Calculated properties

With PBEsol, we obtain for SnMnNa2O4 (space group P2/m, monoclinic) (AFM, alternating (001) planes) a total magnetic moment per atom of 0.00 Bohr magnetons per atom.
Calculations on AuMn3N (space group P-4m2, tetragonal) with PBEsol yield a total magnetic moment per atom of 0.00 Bohr magnetons per atom.
Calculations on Ni2Ru2CoRh (space group Cm, monoclinic) (at 8 GPa) with HSE06 (remark: doubtful: the cells may be in different spin or electronic states, so their differences needn't come from the stated change) yield a total magnetic moment per atom of 1.13 Bohr magnetons per atom.
Calculations on Fe3B (space group I-42m) (-1.5% biaxial strain in the (001) plane) with HISS yield a total magnetic moment per atom of 1.97 Bohr magnetons per atom.
With HISS, we obtain for Ni8PtFeMn2 (space group Cm, monoclinic) (-0.8% equibiaxial strain in (100)) a total magnetic moment per atom of 1.43 Bohr magnetons per atom.
With PBEsol, we obtain for FeSn2 (space group I4/mcm) (-2.4% biaxial strain in the (001) plane, other dimensions held) a total magnetic moment per atom of 0.42 Bohr magnetons per atom.
With r2SCAN, we obtain for CrPd4Au3 (space group I4/mmm) (spins alternating (101) planes) a total magnetic moment per atom of 0.00 Bohr magnetons per atom.
With WC, we obtain for Pt9MnTa2 (space group P4/mmm, tetragonal) a total magnetic moment per atom of 0.41 Bohr magnetons per atom.